compound	functional	remark	AF thermal conductivity at 300 K [W m⁻¹ K⁻¹]	heat diffusivity at 300 K [mm²/s]
amorphous La85Ta9Hf6 oxide	r²SCAN+rVV10	a learned potential made the glass; this method failed its lab check; its conductivities tend to be low	0.703	0.334